Ag2CuAsS4 in I-4 by r²SCAN -> 1D u_rms(Ag) at 298 K 0.187 Å, 1D u_rms(Cu) at 298 K 0.149 Å, 1D u_rms(As) at 298 K 0.097 Å, 1D u_rms(S) at 298 K 0.127 Å
monoclinic KBPO4F in Cc by r²SCAN -> 1D u_rms(K) at 298 K 0.131 Å, 1D u_rms(B) at 298 K 0.089 Å, 1D u_rms(P) at 298 K 0.083 Å, 1D u_rms(O) at 298 K 0.105 Å, 1D u_rms(F) at 298 K 0.122 Å
O1-nickel dioxide in P-3m1 by r2SCAN+U+rVV10 -> 1D u_rms(Ni) at 298 K 0.065 Å, 1D u_rms(O) at 298 K 0.076 Å
trigonal SrRuSbO6 in P312 by r²SCAN -> 1D u_rms(Sr) at 298 K 0.088 Å, 1D u_rms(Ru) at 298 K 0.067 Å, 1D u_rms(Sb) at 298 K 0.067 Å, 1D u_rms(O) at 298 K 0.089 Å
MgSO4·H2O in C2/c by r²SCAN -> 1D u_rms(Mg) at 298 K 0.087 Å, 1D u_rms(H) at 298 K 0.161 Å, 1D u_rms(S) at 298 K 0.079 Å, 1D u_rms(O) at 298 K 0.105 Å
tetragonal ordered Mg0.2Cd0.8Se in I-4 by r2SCAN+rVV10 -> 1D u_rms(Mg) at 298 K 0.132 Å, 1D u_rms(Cd) at 298 K 0.145 Å, 1D u_rms(Se) at 298 K 0.126 Å
orthorhombic RbAs (rubidium arsenide) in P212121 by r2SCAN+rVV10 -> 1D u_rms(Rb) at 298 K 0.177 Å, 1D u_rms(As) at 298 K 0.141 Å
rhombohedral ordered Hg0.2Cd0.8Te in R3m by r2SCAN+rVV10 -> 1D u_rms(Hg) at 298 K 0.212 Å, 1D u_rms(Cd) at 298 K 0.168 Å, 1D u_rms(Te) at 298 K 0.150 Å